First-principles data

Sc4Rh3Al16 (P4/mmm)
functional: r2SCAN
distance between the nearest rhodium and aluminum atoms: 2.38 Å
shortest Al–Al distance: 2.61 Å
distance between the nearest scandium and aluminum atoms: 2.95 Å

Mg5Ga4Sn (P4/mmm)
functional: r2SCAN
formation energy per atom: -0.11 eV per atom

In5P3S3 (Pmm2)
functional: r2SCAN
r2SCAN-calculated gap in the absence of spin-orbit effects: 1.17 eV

Sr6CeO8 (Fm-3m)
functional: r2SCAN
volume per atom: 18.1 Å³ per atom

SrCo3O6 (C2/m)
functional: r²SCAN+U
formation energy per atom: -1.62 eV per atom

Cu2AuZn (Pmm2)
functional: r2SCAN
resistivity × MFP, worst axis: 8.52 ×10⁻¹⁶ Ω m²

Fr3TeF8 (I-42m)
functional: r²SCAN shifted to the HSE06 gap
computed blueshift of the absorption onset from the bandgap: 0.11 eV
lowest photon energy with direct absorption coefficient α_dir ≥ 10 μm⁻¹: 1.50 eV
589 nm absorption coefficient due to k-conserving transitions: 0.00 per μm
ideal solar cell efficiency for a 0.5 μm thick absorber with direct absorption only: 6.2 %

Ti2NiAl3 (P63/mmc)
functional: r2SCAN
hyperbolic bandwidth: 0.00 eV
mean interband ε″ (800–2500 nm): 37

Cs2RbPtO2 (Pnnm)
functional: HSE06
size of the largest magnetic moment inside any platinum atomic sphere: 0.43 μ_B
size of the largest magnetic moment inside any oxygen atomic sphere: 0.20 μ_B

Hf2Pt3Zn (P4mm)
functional: r2SCAN
density of states at the Fermi level: 0.30 per eV per atom

Ag2NiF4 (Pbam)
functional: r²SCAN+U
net magnetic moment μ: 0.00 μ_B/atom

YbTl3 (Pm-3m)
functional: r2SCAN
shear modulus G: 15.9 GPa
elastic modulus: 42.1 GPa
Poisson ratio (ν): 0.33
mass density: 12.1 g/cm³
hydrostatic bulk modulus: 40.5 GPa
Ranganathan–Ostoja-Starzewski anisotropy index: 0.55

Ba2AgN (Cmcm)
functional: r²SCAN+rVV10
resistivity × MFP, worst axis: 389 ×10⁻¹⁶ Ω m²

Nb6InSn (Pm-3)
functional: r2SCAN
L* value: 80
CIELAB a*: 3
CIELAB b*: 1
C*_ab: 3

Sr5Al4 (C2/m)
functional: r2SCAN
shortest Al–Al distance: 2.62 Å
distance between the nearest strontium and aluminum atoms: 3.40 Å

Mg3Ir3Cu2B (P-62m)
functional: r2SCAN
C_abs/V of a small sphere in water (400–700 nm): 15 μm²/μm³
C_abs/V of a small sphere in water (700–1350 nm): 6.9 μm²/μm³

SrBiMn2O6 (I4mm)
functional: r²SCAN+U
partial DOS of Sr 4d states at E_F per eV and Sr atom: 0.001
partial DOS of Bi 6s states at E_F per eV and Bi atom: 0.001
partial DOS of Bi 6p states at E_F per eV and Bi atom: 0.004
partial DOS of Mn 3d states at E_F per eV and Mn atom: 0.27
partial DOS of O 2p states at E_F per eV and O atom: 0.058

BaLaAuSe3 (Cmcm)
functional: r²SCAN+rVV10 shifted to the HSE06 gap
computed blueshift of the absorption onset from the bandgap: 0.27 eV
lowest photon energy with direct absorption coefficient α_dir ≥ 10 μm⁻¹: 2.97 eV
589 nm absorption coefficient due to k-conserving transitions: 0.00 per μm
ideal solar cell efficiency for a 0.5 μm thick absorber with direct absorption only: 13.6 %

Sr2MnPtO6 (I4/m)
functional: r²SCAN+U
unsigned on-site spin magnetic moment (Mn, w/ SOC): 2.88 μ_B
total spin magnetic moment with spin-orbit coupling: 3.34 μB per formula unit

Y3Ru2 (P63/m)
functional: r2SCAN
plasma frequency: 2.46 eV
Fermi velocity v_F (rms): 2.98 ×10⁵ m/s
ρ_0λ product: 29.3 ×10⁻¹⁶ Ω m²
lowest Drude plasma frequency: 1.38 eV
ħω_p (max): 3.78 eV
resistivity–mean free path product along the best axis: 14.8 ×10⁻¹⁶ Ω m²

Be2SeS (P-4m2)
functional: r²SCAN shifted to the HSE06 gap
RI (long-wavelength limit): 2.30
high-frequency dielectric constant ε_∞: 5.27
refractive index n (λ = 589 nm): 2.36
birefringence in the long-wavelength limit: 0.005
birefringence (λ = 589 nm): 0.006
Abbe's number: 28

Hf2FeRh (Fm-3m)
functional: r2SCAN
reflectance (λ = 450 nm): 47 %
reflectance (λ = 550 nm): 54 %
reflectance (λ = 633 nm): 53 %
reflectance (λ = 650 nm): 52 %

UOCl4 (I4/m)
functional: r²SCAN+rVV10
computed smallest direct gap: 1.66 eV
computed E_gap with SO coupling: 1.32 eV

Y2BiSe (R-3m)
functional: r²SCAN+rVV10
imaginary part of the interband dielectric function at 3 eV: 11
imaginary part of the interband dielectric function at 5 eV: 9.2